tetragonal lithium aluminum telluride (I-42d) by G0W0 from r²SCAN (with r²SCAN's spin-orbit coupling added) -> calculated least direct gap by G0W0 with spin-orbit coupling 3.52 eV, calculated excess of the least direct gap over the band gap by G0W0 with spin-orbit coupling 0.00 eV
tetragonal BiPbAgF8 (I-4) by G0W0 from r²SCAN (with r²SCAN's spin-orbit coupling added) -> calculated least direct gap by G0W0 with spin-orbit coupling 2.29 eV, calculated excess of the least direct gap over the band gap by G0W0 with spin-orbit coupling 0.04 eV
triclinic RbSb3O4I2 (P1) by G0W0 from r²SCAN (with r²SCAN's spin-orbit coupling added) -> calculated least direct gap by G0W0 with spin-orbit coupling 4.10 eV, calculated excess of the least direct gap over the band gap by G0W0 with spin-orbit coupling 0.12 eV
rhombohedral KIO3 (R3m) by G0W0 from r²SCAN (with r²SCAN's spin-orbit coupling added) -> calculated least direct gap by G0W0 with spin-orbit coupling 4.16 eV, calculated excess of the least direct gap over the band gap by G0W0 with spin-orbit coupling 0.00 eV